Simulation summary

Compound	Symmetry	System	Method	Result
Ti3Al	P63/mmc	+5.4% shear strain between [1-100] and [0001]	PBEsol+DMFT	long-time d-shell moment in the paramagnet (maximum over sites) 0.165 μ_B; largest equal-time local magnetic moment of any d shell 1.673 μ_B; quasiparticle mass enhancement 1.229
W5Ta4Co	P4/mmm	-	PBEsol+DMFT	long-time d-shell moment in the paramagnet (maximum over sites) 0.862 μ_B; largest equal-time local magnetic moment of any d shell 1.626 μ_B; quasiparticle mass enhancement 1.683
SrCoAlO6	P-31c	-	PBEsol+DMFT	long-time d-shell moment in the paramagnet (maximum over sites) 0.863 μ_B; largest equal-time local magnetic moment of any d shell 1.867 μ_B
FePd5Sb	P4/mmm	uniaxially strained by -2.25% along [110]	PBEsol+DMFT	long-time d-shell moment in the paramagnet (maximum over sites) 3.052 μ_B; largest equal-time local magnetic moment of any d shell 3.146 μ_B
Nb2PtAl3	R-3m	-	PBEsol+DMFT	long-time d-shell moment in the paramagnet (maximum over sites) 0.112 μ_B; largest equal-time local magnetic moment of any d shell 1.746 μ_B; quasiparticle mass enhancement 1.091
IrNi6Au	P4/mmm	-	PBEsol+DMFT	long-time d-shell moment in the paramagnet (maximum over sites) 0.371 μ_B; largest equal-time local magnetic moment of any d shell 1.058 μ_B; quasiparticle mass enhancement 1.855
Ir4Fe	R-3m	-	PBEsol+DMFT	long-time d-shell moment in the paramagnet (maximum over sites) 2.069 μ_B; largest equal-time local magnetic moment of any d shell 2.561 μ_B
MoZn6	Fm-3m	-	PBEsol+DMFT	long-time d-shell moment in the paramagnet (maximum over sites) 0.375 μ_B; largest equal-time local magnetic moment of any d shell 1.708 μ_B; quasiparticle mass enhancement 1.247
Nb2Ga3	Cmcm	-	PBEsol+DMFT	long-time d-shell moment in the paramagnet (maximum over sites) 0.134 μ_B; largest equal-time local magnetic moment of any d shell 1.770 μ_B; quasiparticle mass enhancement 1.133
trüstedtite (trinickel tetraselenide)	-	+0.5% equibiaxial strain in (001)	PBEsol+DMFT	long-time d-shell moment in the paramagnet (maximum over sites) 0.124 μ_B; largest equal-time local magnetic moment of any d shell 1.093 μ_B; quasiparticle mass enhancement 1.298
TaPd	P4/nmm	-	PBEsol+DMFT	long-time d-shell moment in the paramagnet (maximum over sites) 0.025 μ_B; largest equal-time local magnetic moment of any d shell 0.820 μ_B; quasiparticle mass enhancement 1.008
BaFePdP2	F222	-	PBEsol+DMFT	long-time d-shell moment in the paramagnet (maximum over sites) 1.160 μ_B; largest equal-time local magnetic moment of any d shell 2.039 μ_B; quasiparticle mass enhancement 2.288